r2SCAN on r2SCAN+rVV10 geometries run on borophosphosilicate glass with three B and two P to 14 Si (modelled as Si28B6P4O75), reaction Si-O + HBr → Si-Br + H-O of one molecule with one Si-O bond, at one 1.62 Å bond picked as typical, with the attacked Si bonded to 4 O, and the leaving O to 2 Si at an angle of 142° to the bond (remark: not checked against measurements; the glass is a bond-switching model) finished: ΔE(free molecule + empty glass → pre-reaction complex) = -0.23 eV
TASK run on V_O near the a-Al2O3/1L-WSe2 interface, 3-coordinated site (all Al) in amorphous Al2O3, 4.9 Å away from interface 2 (remark: one site in one model; a metastable level in HSE06; the same calculation in HSE06 missed its lab check) finished: Fermi level at the +1/0 charge-state crossover, relative to the monolayer WSe2 VBM = 0.70 eV
LAK on r2SCAN geometries run on bulk GaSb (F-43m) in which 3.12% of the gallium sites are occupied by tin (impurity density 5.5×10²⁰ cm⁻³), periodic doping, neutral charge state, lattice vectors held at pristine r2SCAN+rVV10 values, SOC off (remark: not checked against measurements) finished: Fermi energy referenced to the CBM (RBA, dopant-free host, same electron density) = 0.464 eV, rigid-band DOS at E_F of the host at the same n-type carrier concentration = 3.2e+21 per eV per cm³
harmonic transition-state theory on optB88-vdW//rev-vdW-DF2 run on dissociation of adsorbed SiH2I2 into adsorbed SiHI2 and H on the O-covered, Si-terminated Mo3Si(110) surface (17.0 O nm⁻²), lateral cell area: 1.35 nm² (remark: the same calculation in rev-vdW-DF2 missed its lab check on clean surfaces' barriers; the layer has a lower arrangement that the search missed; the barrier may be too high, as the path starts above the reactants' lowest state; the saddle has no imaginary mode on a rigid slab; the surface itself rearranges; counts from the reactant's rearranged layer; the top may be too high, as its layer is in a higher form than the reactant's; the search may have missed a lower arrangement of the layer; may include a further rebuilding of the surface; any barrier to entering the layer is left out; the saddle is mainly another motion than the bond's breaking) finished: decadic logarithm of the reactive sticking coefficient at 300 °C in the absence of blocking by the layer = -4.2
CCSD(T)//ωB97X-D3(BJ) run on gas-phase electron-impact dissociative ionization e + ZrCl4(C2H4) → ZrCl3(C2H4)⁺ + Cl + 2e (remark: not checked against measurements) finished: thermochemical threshold at 0 K = 11.21 eV
PBE0-D3(BJ)//ωB97X-D3(BJ) run on gas-phase dissociative electron attachment e⁻ + YCp2H → YCpH + Cp⁻ (remark: not checked against measurements) finished: thermochemical threshold at 0 K = 2.77 eV
r2SCAN run on a-InGaZnO (In:Ga:Zn = 10:1:1), In atom (bonded to 6 O; 3.88 Å from the defect) at an O vacancy (charge 0; the missing O was bonded to 4 In; nearest metals In at 1.7 Å, In at 2.0 Å, In at 2.5 Å, In at 2.9 Å and Zn at 3.7 Å) (remark: not checked against measurements; a learned potential made the glass; with the core hole its sign may differ) finished: initial-state ΔBE(In 1s) vs. the In mean in the defect-free film = -0.39 eV, change in the atom's initial-state In 1s binding energy on introducing the defect = -0.02 eV
PBE0-D3(BJ)//ωB97X-D3(BJ) run on gaseous Mo(NCMe)2, name: bis(acetonitrile)molybdenum (remark: the singlet is spin-contaminated, so the true gap is probably about twice this) finished: E_el(S = 0) − E_el(S = 1) = 0.33 eV
r2SCAN run on Se1 Zn1 [F-43m], under (111)[1-10] shear, all other stress components relaxed finished: stored elastic energy under 42% shear deformation = 213.8 meV/atom, stored elastic energy under 45.5% shear deformation = 238.4 meV/atom
r2SCAN run on corundum (Al2O3), chlorine–yttrium complex (Cl_O–Y_Al), charge +1, atom: Al with 5 O at 1.78 to 2.01 Å and 1 Cl at 2.14 Å, 2.1 Å from the defect finished: net Bader charge on Al in the ground state = 2.49 e, Al Bader charge variation ΔQ with respect to the perfect lattice = -0.02 e
HSE06 ΔSCF on r2SCAN geometries run on 4H-SiC, chlorine–phosphorus complex (Cl_C–P_Si), 4H polytype, charge +2, on the C site with 4 Si at 1.89 Å and the Si site with 4 C at 1.89 to 1.90 Å, atom: Cl with 3 Si at 2.24 to 2.28 Å and 1 P at 2.74 Å, part of the defect (remark: such values missed their lab check, which had only other elements) finished: Cl 2p binding energy minus that of chlorine substituting for carbon in charge state +3 = -0.91 eV
HSE06-D3(BJ)//r2SCAN+rVV10 run on amorphous Si2N2O surface with 1.7 NH2/nm², 3.4 OH/nm² and 3.4 NH/nm², etch step (*O)SiF3 + HF(g) + HF(g) → *OH + HF(g) + SiF4(g) (HF breaking the last Si-O back bond, with a second HF as the proton's relay; once the site has reacted with 2 HF; the site also has a dative bond to *NH2), at the Si that loses its 1.77 Å bond, starting from F at 1.64, 1.64, 1.67 Å, N at 1.75 Å and O at 1.77 Å, 1.18 nm² surface cell (remark: not checked against measurements; one patch of a glass that a learned potential made; one site of one small amorphous model; the reference surface relaxed to a lower form; the surface is metastable, as it has a lower form) finished: rxn energy (sep. reactants → sep. products, best site found) = -0.33 eV